DFT results

Compound, Space group, Theory, Result
BaHgSnS4, Pnn2, r2SCAN+rVV10, principal component of the electric field gradient at the tin site -11.3 ×10²¹ V/m²; quadrupole asymmetry parameter for tin 0.59
Mg4RhPd2, Cmmm, DFT-r2SCAN, principal component of the electric field gradient at the rhodium site 4.43 ×10²¹ V/m²; quadrupole asymmetry parameter for rhodium 0.49; principal component of the electric field gradient at the palladium site 2.65 ×10²¹ V/m²; quadrupole asymmetry parameter for palladium 0.28; magnitude of the Pd quadrupole coupling constant 42.3 MHz; highest-frequency Pd NQR line 12.5 MHz